Simulation summary

## SrSi2-type barium disilicide, substitutional aluminum impurity at the silicon site, 1-in-32 replacement
r2SCAN+D3(BJ) results
total spin magnetic moment of the cell: 1 μB
maximum local spin moment: 0.155 μB

## AgCd2GaS2Se2 in #6, substitutional zinc impurity at the gallium site, 1-in-4 replacement
r2SCAN results
substitution energy E_sub: -0.2 eV

## O8Ta2Zn3 in #15, substitutional zirconium impurity at the tantalum site, 1-in-4 replacement
PBEsol results
remark: doubtful: the moment doesn't fit the electron count, so bands are partly filled on this k-mesh
total spin magnetic moment of the cell: 0.894 μB
maximum local spin moment: 0.116 μB

## Ga4AlSb5 in I-4, (100) surface, 4.8 Å film
HISS results
theoretical min. direct gap: 0.445 eV
experimental value: Al0.2Ga0.8Sb (alloy, F-43m): band gap = 0.94 eV (300 K, cast ingot, p-type 8.6e17 to 2.8e18 cm-3, optical)

## LaRhIn in P31m, neutral Rh-on-In antisite, 27-atom cell
PBEsol results
near-Fermi-level density of states (DOS, window half-width ≈ 0.4 eV): 0.724 states/eV per atom

## Nb3Hf3GeSi2 in P-62m
PBEsol+DMFT results
largest long-lived d-shell local moment in the paramagnetic state: 0.085 μB
instantaneous d-shell moment (maximum over sites): 1.709 μB
quasiparticle mass renormalisation: 1.061

## Pt3Pd in P63/mmc, (0001) surface, 9.3 Å film
r2SCAN results
remark: doubtful
near-Fermi-level density of states (DOS, window half-width ≈ 0.2 eV): 1.695 states/eV per atom

## AlGaIn2S3Se, two-dimensional (2D) nanosheet
HSE06@PBE results
theoretical VBM–CBM gap: 2.8 eV

## Fe2Pt9Au in P4/mmm
PBEsol results
near-Fermi-level density of states (DOS, window half-width ≈ 0.4 eV): 0.949 states/eV per atom
near-E_F spin polarization: -23.13 %
maximum local spin moment: 3.261 μB

## Ta2W2MoSi10 in Fmm2, V substituting for Ta (site 1 of 2), 1 in 6
PBEsol results
near-Fermi-level density of states (DOS, window half-width ≈ 0.4 eV): 0.232 states/eV per atom

## CrMo4V8 (100) surface in #12, 8.5 Å thick film
r2SCAN+rVV10 results
surface energy: 3.5 J/m2

## Ga2InY5 in #69, substitutional mercury impurity at the indium site, 1-in-4 replacement
r2SCAN+SOC results
near-Fermi-level density of states (DOS, window half-width ≈ 0.4 eV): 0.836 states/eV per atom

## As2La2Rh (11-20) surface in #194, 8.5 Å thick film
HSE06 results
near-Fermi-level density of states (DOS, window half-width ≈ 0.2 eV): 0.507 states/eV per atom

## INaO6Pd in #149
r2SCAN results
theoretical VBM–CBM gap: 2.0 eV

## Ni5Ru (010) surface in #59, 15.0 Å thick film
HSE06 results
near-Fermi-level density of states (DOS, window half-width ≈ 0.2 eV): 0.176 states/eV per atom
near-E_F spin polarization: -2.09 %
maximum local spin moment: 1.920 μB

## Sr3SSe2 in P-3m1, neutral Se-on-S antisite, 24-atom cell, from the pure elements
rev-vdW-DF2 results
remark: doubtful: it includes the strain energy of another functional's geometry
defect formation energy: 0.5 eV